Crystal  Symmetry  System  Theory  Length of lattice vector a [Å]  Unit cell dimension c [Å]  ⟨d_NN⟩ (dopant site, 4-fold coordination) [Å]  Volume change per atom [%]
HfZrSi₂O₈  I-4  substitutional Ga on the Si site (site 1 of 2), site fraction 1/4  PBE  4.820  10.59  1.858  2.799